Simulation summary

At the HSEsol level, Cd4STe3 (space group R3m) shows a calculated smallest direct gap of 0.960 eV. According to WC, KInBr3 (space group R3) (on the lattice of KInCl3) has a calculated smallest direct gap of 0.966 eV.